Computed values

DFT (PBEsol) predicts that a (110)-oriented surface of CaYAuAg (space group No. 216) (7.6-Å-thick slab) has a work function of 3.15 eV. DFT (PBEsol) predicts that a (001)-oriented surface of LuPb₂ (space group No. 139) (11.0-Å-thick slab) (remark: doubtful) has a density of states within about 0.2 eV of the Fermi level of 0.759 states/eV per atom. PET-OMat-S (machine-learned potential) predicts that TiCuAl (space group P-6m2) has a bulk modulus of 112 GPa. r2SCAN+rVV10 gives neutral fluorine at an interstitial site in WTi₃O₈ (space group No. 25) (24-atom simulation cell) a density of states within about 0.4 eV of the Fermi level of 0.250 states/eV per atom, a spin polarisation near the Fermi level of 38.92 %, a net spin moment of the cell of 2.764 μB and a largest spin moment on one atom of 0.503 μB. r2SCAN+rVV10 gives a neutral vacancy on the tantalum sublattice in Ta₂WCo₉ (space group No. 123) (48-atom supercell, elemental reference states) (remark: doubtful: it includes the strain energy of another functional's geometry) a defect formation energy of 2.42 eV. HSEsol gives neutral nickel on the magnesium site in Mg₄RhNi (space group No. 97) (24-atom simulation cell) a density of states within about 0.4 eV of the Fermi level of 0.374 states/eV per atom. optPBE-vdW predicts that Pb substituting for Bi (site 2 of 3) in Bi3SbSe3Te3 (space group Cm) (1 in 9) has a substitution energy of 0.08 eV. HSE06 hybrid DFT predicts that molybdenum at the silicon position in Ta₂Si (ditantalum silicide) (space group No. 140) (substituted fraction x = 1/8) has a substitution energy of 3.25 eV.